Relaxed structures from a DFT study of amorphous Ru45Al30C25; melt-quenched

They can include metastable forms, forms that only their symmetry keeps from distorting, and reference structures, such as a clean host or a free molecule. Many lattices were held, and may come from another functional. Learned potentials proposed many of the starting structures, and made any amorphous part.

A cell of the glass (42 Al, 35 C and 63 Ru atoms), relaxed in PBEsol with its volume free:
140
Lattice="11.9548 0 0 0 11.9548 0 0 0 11.9548" pbc="T T T"
Al 5.897 1.77 0.08
Al 6.741 11.219 0.086
Ru 1.359 3.646 0.155
Ru 4.907 6.356 0.183
Al 0.271 8.468 0.245
Ru 6.767 4.415 0.272
Ru 2.125 6.699 0.398
Ru 4.119 11.171 0.381
Ru 9.309 11.688 0.515
Ru 8.241 2.247 0.573
Al 11.566 6.011 0.844
Ru 3.575 2.143 1.008
Al 8.75 5.951 0.968
Ru 7.357 8.455 1.096
Al 2.85 9.11 1.343
Ru 11.788 0.179 1.471
C 3.647 7.123 1.487
Ru 10.676 3.8 1.621
C 8.213 10.319 1.73
Ru 10.208 8.096 1.855
Al 3.832 4.53 1.988
Al 2.238 0.273 2.143
C 2.128 3.075 2.063
Al 5.663 10.038 2.218
Ru 7.632 0.244 2.407
Al 9.899 1.505 2.499
Ru 5.956 2.938 2.473
Ru 1.274 4.914 2.48
Al 6.25 5.587 2.5
Ru 0.812 9.963 2.526
Al 4.908 0.678 2.633
Al 8.296 3.707 2.553
Al 0.962 7.425 2.831
Ru 10.061 10.651 2.765
Ru 4.648 7.58 3.084
Ru 8.344 6.756 3.227
Ru 0.67 2.355 3.259
C 6.631 7.727 3.286
C 11.155 9.017 3.254
Ru 3.588 10.497 3.334
C 11.611 4.096 3.365
Ru 10.877 5.937 3.516
Ru 7.678 9.424 3.55
Ru 3.326 2.409 3.748
C 2.704 5.562 3.659
Al 11.818 0.16 4.2
C 9.111 5.181 4.19
C 3.148 6.682 4.345
Ru 10.058 3.401 4.418
Ru 4.573 5.031 4.447
C 1.644 10.2 4.353
Ru 6.218 11.575 4.506
Al 9.656 8.407 4.634
Ru 7.866 1.744 4.66
Ru 7.368 4.462 4.747
Al 8.971 11.43 4.793
Al 5.519 2.624 4.928
Ru 11.746 9.807 5.006
Al 3.908 0.264 5.131
Ru 2.344 8.425 5.093
C 1.113 1.779 5.227
Al 0.636 4.133 5.221
Al 5.394 9.439 5.192
C 2.626 10.611 5.251
Ru 6.754 7.321 5.378
C 9.579 1.663 5.459
Al 0.143 7.004 5.481
C 2.467 1.735 5.595
Ru 9.305 6.146 5.905
C 6.581 0.829 5.978
Al 4.426 7.153 6.017
Al 3.314 3.553 6.127
Ru 2.306 5.765 6.217
Ru 11.337 1.797 6.276
Ru 7.937 9.718 6.342
Ru 1.372 11.79 6.632
Al 5.89 4.909 6.734
C 8.258 7.773 6.777
Al 8.577 3.918 7.032
Al 10.823 10.993 6.988
Ru 10.336 8.374 7.06
C 10.858 6.445 7.203
Al 0.963 9.169 7.24
Al 3.47 10.28 7.171
Ru 5.727 11.382 7.189
Ru 6.555 2.308 7.261
Ru 11.144 4.4 7.341
Ru 3.561 1.344 7.37
Al 8.76 0.997 7.479
Ru 5.926 8.633 7.734
C 11.926 2.598 7.971
Ru 7.491 6.344 8.021
C 2.46 6.048 8.116
Ru 3.249 7.932 8.086
C 5.233 3.697 8.228
Ru 0.644 6.873 8.151
C 7.132 10.299 8.211
C 1.872 1.027 8.278
Ru 3.296 4.249 8.569
C 4.921 0.295 8.839
Ru 11.152 0.836 8.781
Ru 9.081 10.742 8.751
Al 9.767 5.709 8.978
Al 8.883 8.214 8.998
Al 1.112 11.095 8.988
C 4.866 7.957 9.304
Ru 1.298 2.575 9.423
Al 10.639 3.209 9.433
Ru 6.89 0.179 9.514
Ru 5.003 2.211 9.52
Ru 11.616 9.179 9.614
Ru 4.591 10.044 9.575
C 7.79 5.052 9.664
Ru 3.117 0.344 9.846
Ru 5.686 4.953 9.755
C 11.664 7.14 9.845
Al 7.364 2.938 9.991
Al 3.136 6.207 10.107
Al 9.139 1.022 10.234
C 5.355 6.944 10.205
Al 2.07 8.567 10.231
Ru 7.216 9.483 10.249
C 2.035 4.243 10.288
C 11.499 11.199 10.302
Ru 0.244 5.269 10.371
C 8.37 11.128 10.68
Ru 7.299 6.716 10.753
C 3.106 10.436 10.767
Ru 10.105 7.174 11.044
C 3.939 1.638 11.149
Ru 9.239 4.331 11.085
Al 3.948 3.927 11.274
Al 9.883 9.703 11.275
C 8.41 8.252 11.369
C 11.117 11.863 11.496
Ru 10.849 2.003 11.632
Ru 1.36 10.659 11.554
Al 1.469 1.241 11.668
C 11.305 3.986 11.672
Al 5.199 8.845 11.729

A cell of the glass (42 Al, 35 C and 63 Ru atoms), relaxed in PBEsol with its volume free:
140
Lattice="12.0127 0 0 0 12.0127 0 0 0 12.0127" pbc="T T T"
Ru 8.058 6.598 0.093
Ru 6.098 8.657 0.115
C 11.224 2.965 0.243
Ru 8.113 10.387 0.161
Ru 3.762 6.622 0.367
Al 9.855 8.627 0.441
C 0.226 9.772 0.373
Ru 8.197 0.955 0.503
Ru 5.338 3.323 0.553
Ru 10.993 6.485 0.575
C 6.953 2.394 0.78
Al 9.427 4.511 0.769
C 4.019 8.544 0.823
Ru 4.281 10.485 1.143
Al 5.931 5.778 1.254
Al 10.555 11.975 1.267
C 3.402 0.235 1.38
Ru 0.605 3.174 1.484
Ru 3.029 2.196 1.608
C 0.623 6.625 1.776
C 8.56 11.375 1.788
Ru 10.092 2.445 1.852
Al 2.155 5.207 1.889
Al 1.693 10.755 1.853
C 7.98 5.41 1.976
Ru 11.97 8.581 1.97
C 0.384 0.244 2.164
C 1.113 1.415 2.172
Al 7.485 8.364 2.221
Al 6.434 10.897 2.227
Ru 7.623 3.399 2.436
Al 2.338 8.008 2.399
Ru 9.364 6.823 2.532
Ru 5.063 8.016 2.499
Al 5.489 1.839 2.623
Ru 9.495 9.904 2.846
Ru 11.547 5.188 2.878
Ru 4.335 4.365 2.973
C 11.484 3.168 3.173
Ru 3.657 0.023 3.368
Ru 8.199 0.556 3.384
C 4.925 6.237 3.375
C 3.027 2.904 3.524
Ru 6.846 5.853 3.611
C 11.33 9.411 3.697
Al 10.929 11.614 3.893
C 8.383 2.503 4.091
C 10.124 5.803 4.069
Ru 1.301 9.824 4.116
Ru 1.121 0.637 4.197
Al 4.392 9.778 4.177
Ru 3.432 6.948 4.417
Ru 11.264 7.437 4.41
Ru 7.069 9.856 4.358
Ru 10.281 1.962 4.457
C 2.106 2.392 4.475
Al 6.087 0.237 4.725
Al 6.405 3.361 4.672
Al 8.524 7.701 4.803
Ru 0.411 3.313 4.929
Al 8.983 4.459 4.948
Al 1.2 5.753 4.871
C 2.48 11.403 4.897
Ru 4.255 2.173 4.982
Al 3.938 4.796 5.585
Ru 5.954 7.843 5.601
Ru 10.722 9.701 5.737
Al 8.65 11.304 5.65
Ru 8.021 1.838 6.046
Al 1.198 8.305 5.959
Al 6.702 5.518 6.124
C 10.243 7.535 6.118
C 4.176 7.242 6.179
Ru 4.067 11.788 6.183
Al 11.446 0.834 6.361
Ru 2.031 1.641 6.502
C 0.057 4.567 6.484
Ru 3.501 9.156 6.469
Ru 10.497 3.35 6.641
Ru 1.491 10.963 6.619
C 3.533 3.023 6.716
Al 5.935 10.196 6.774
Ru 11.769 6.535 6.991
Ru 5.487 3.489 7.139
Ru 1.96 4.221 7.072
Ru 8.099 8.968 7.12
Ru 8.958 6.26 7.17
Ru 2.632 6.606 7.158
C 11.606 10.733 7.217
C 7.061 7.267 7.286
Al 6.033 1.064 7.402
C 8.297 0.55 7.724
Al 8.112 3.8 7.727
C 3.317 10.787 7.711
Ru 9.736 11.187 7.939
Al 4.962 7.46 8.013
Al 10.439 8.546 7.979
Al 0.423 2.591 8.304
Ru 9.497 1.88 8.541
Al 10.786 4.84 8.534
Al 1.136 7.96 8.595
Ru 0.253 0.06 8.716
Ru 6.671 5.657 8.673
Al 2.779 0.754 8.77
Ru 3.93 5.052 8.823
Ru 4.977 11.371 8.974
C 5.581 4.043 9.089
Ru 2.253 10.079 9.169
Ru 1.363 5.407 9.339
Al 6.801 9.648 9.356
C 11.055 1.348 9.641
Al 8.502 7.095 9.564
C 6.014 0.884 9.671
Ru 7.798 11.994 9.744
Ru 11.073 6.99 9.836
Ru 3.204 7.437 9.785
Ru 4.898 2.436 9.919
Ru 9.207 9.48 9.881
C 1.157 3.59 10.109
Ru 8.876 4.43 10.153
Al 11.806 9.432 10.221
Al 7.322 2.328 10.511
Al 5.585 7.015 10.49
C 3.284 5.635 10.603
Al 4.223 9.582 10.647
Ru 10.386 11.729 10.628
Ru 0.499 1.926 10.884
Ru 11.519 4.485 10.952
Al 6.607 4.684 10.976
C 9.838 5.938 11.048
Al 1.329 11.483 10.994
Al 9.784 2.231 11.073
C 7.954 8.47 11.203
Ru 3.442 0.514 11.446
Ru 2.525 4.003 11.459
Al 1.179 6.772 11.494
Al 5.914 11.47 11.486
C 3.768 2.462 11.605
Ru 2.044 9.056 11.936
C 11.492 10.792 11.886

A cell of the glass (42 Al, 35 C and 63 Ru atoms), relaxed in PBEsol with its volume free:
140
Lattice="11.9777 0 0 0 11.9777 0 0 0 11.9777" pbc="T T T"
Ru 1.877 0.324 0.005
C 3.836 0.937 0.076
Ru 10.81 1.638 0.074
Al 4.497 2.919 0.129
Al 5.73 8.243 0.125
Ru 1.789 9.532 0.164
C 11.297 3.932 0.316
Al 4.05 10.861 0.345
Ru 1.204 2.982 0.495
Ru 7.373 6.153 0.489
C 10.891 6.707 0.503
Al 4.996 5.611 0.721
C 7.277 10.888 0.77
Ru 10.819 8.757 0.97
C 0.434 1.208 1.13
Ru 6.987 2.929 1.225
Al 2.502 4.868 1.478
Ru 11.879 11.251 1.469
C 1.943 10.936 1.617
Ru 9.792 3.562 1.715
C 8.029 4.552 1.725
Ru 11.959 5.344 1.684
Al 9.542 6.089 1.807
C 8.001 7.502 1.916
Al 1.378 7.609 1.867
C 9.001 8.51 1.925
Ru 8.871 10.623 1.948
Ru 5.792 10.313 2.017
Al 6.941 0.557 2.117
Ru 4.405 1.351 2.076
C 2.567 2.719 2.121
Al 9.6 1.131 2.173
Al 3.757 8.694 2.159
C 5.397 3.069 2.422
Ru 6.001 7.592 2.477
Ru 1.746 0.928 2.6
C 10.972 10.024 2.631
Ru 6.137 4.903 2.866
Ru 3.264 10.924 3.15
Ru 1.061 3.225 3.523
Ru 3.733 3.627 3.501
Al 4.134 6.316 3.568
Al 11.634 7.103 3.724
Ru 8.44 4.179 3.828
Ru 1.796 5.691 3.839
Ru 9.926 8.802 3.781
Al 7.352 9.471 3.79
C 0.028 1.143 3.869
Ru 6.39 2.207 3.947
Al 7.87 6.699 3.876
Ru 10.658 11.551 3.916
Al 10.975 4.606 3.968
Ru 2.101 8.45 4.19
Al 5.613 11.723 4.166
Ru 10.335 2.279 4.38
C 8.314 2.398 4.646
Ru 4.787 9.264 4.645
C 1.125 1.486 4.691
Al 8.4 0.288 4.815
Al 3.817 1.541 4.838
Al 0.125 9.854 4.92
C 2.936 10.117 4.924
C 2.203 4.038 5.03
Ru 5.853 6.867 5.338
C 1.255 6.972 5.262
Al 6.024 4.189 5.43
Ru 2.095 11.849 5.535
Ru 9.424 5.894 5.631
Ru 8.306 8.299 5.788
C 6.363 8.72 5.938
Al 3.414 7.362 6
Ru 6.873 10.675 6.022
Al 11.536 0.365 6.139
Ru 0.833 2.838 6.216
Ru 9.777 10.301 6.244
Ru 11.578 7.69 6.252
Ru 8.956 3.148 6.443
C 10.838 2.265 6.513
Ru 3.677 3.644 6.452
Ru 1.772 5.491 6.53
Ru 5.804 1.25 6.58
Al 4.371 10.904 6.574
Ru 2.035 9.438 6.846
Al 11.315 5.03 6.888
C 8.541 5.019 7.244
Al 5.003 5.679 7.333
Ru 8.336 0.418 7.435
C 7.367 2.163 7.399
C 2.559 11.351 7.422
C 10.12 1.498 7.51
Ru 7.358 6.592 7.642
Ru 5.172 8.454 7.579
Al 3.613 1.302 7.743
C 0.565 8.158 7.803
Al 11.752 10.272 7.814
Ru 6.808 3.965 7.912
C 3.073 4.951 7.916
Al 9.564 7.643 7.973
Ru 7.926 9.506 8.123
Ru 1.143 0.549 8.154
C 3.225 8.673 8.334
C 9.655 10.625 8.252
Al 1.906 3.274 8.435
Ru 11.245 3.039 8.501
Ru 5.874 11.159 8.56
Ru 3.134 6.724 8.877
C 11.091 4.871 9.024
Ru 11.532 6.75 9.018
Al 4.671 3.394 9.131
Ru 9.038 4.963 9.215
Ru 10.457 0.405 9.252
C 6.134 9.305 9.324
Ru 6.923 1.739 9.405
Ru 1.348 8.779 9.423
Al 2.96 11.187 9.47
Al 8.206 11.383 9.748
Al 5.427 6.33 9.874
Ru 10.375 9.47 9.939
Ru 7.378 7.83 10.149
Ru 4.184 9.115 10.057
Ru 3.034 1.862 10.243
Al 9.188 2.587 10.188
Al 0.532 1.822 10.25
Al 0.432 11.081 10.343
C 1.914 6.099 10.38
Al 5.133 0.563 10.492
C 7.647 5.845 10.484
Ru 6.561 4.165 10.641
Al 0.488 4.604 10.623
Ru 3.334 4.774 10.929
Al 9.701 6.873 10.872
C 0.049 9.036 11.096
Ru 6.299 10.411 11.134
C 7.078 2.294 11.317
Ru 0.573 7.16 11.485
Al 3.136 7.379 11.534
C 10.085 3.622 11.656
Al 10.14 11.238 11.672
Al 8.487 9.179 11.833
Ru 8.051 0.626 11.88
